Simulation summary

We ran r²SCAN+rVV10 on the reaction HfCl4 → HfCl3* + Cl* at a full inhibitor layer of bis(dimethylamino)dimethylsilane (bound by SiMe2(NMe2)2 → SiC4H12N* + C2H6N*; 1.3 per nm²) on bare cubic TaN(100), distorted (1.54 nm² cell) (remark: the ideal slab's distortion is peculiar to this cell) and found that its atoms-in-molecules (AIM) charge of the reacting Ta atom at the transition state is 1.78 e, its atoms-in-molecules (AIM) charge of the reacting N atom at the transition state is -1.78 e, its atoms-in-molecules (AIM) charge of the reacting Hf atom at the transition state is 2.30 e and its atoms-in-molecules (AIM) charge of the reacting Cl atom at the transition state is -0.70 e.